First-principles data

With HSE06+D3, we obtain for ordered MgTe0.5Se0.5 (No. 160) a formation enthalpy of -1.2 eV/atom.
With DFT (r2SCAN), we obtain for La2Rh3Al5 (No. 72) a formation enthalpy of -0.8 eV/atom.
Calculations on RbGe26Te27 (No. 225) (without spin polarization) with HSEsol yield a formation enthalpy of -0.1 eV/atom.
With r2SCAN+D4, we obtain for Ta2Se (P4/nmm) a formation enthalpy of -0.5 eV/atom.
Calculations on Sb4Te3Se3 (R3m) with r2SCAN+rVV10 yield a formation enthalpy of -0.2 eV/atom.
Calculations on Sc15HfW16N48 (No. 1) with DFT (r2SCAN) yield a formation enthalpy of -1.1 eV/atom.
With r2SCAN+U, we obtain for NaNi(SO4)F (No. 15) a formation enthalpy of -1.9 eV/atom.
Calculations on ScW2 (No. 227) with DFT (r2SCAN) yield a formation enthalpy of 0.1 eV/atom.